Simulation summary

Calculations on substitutional N on the O site in β-CeOPZn (1 out of 8) with GAM (remark: doubtful: it includes the strain energy of another functional's geometry) yield a substitution energy of 3.83 eV.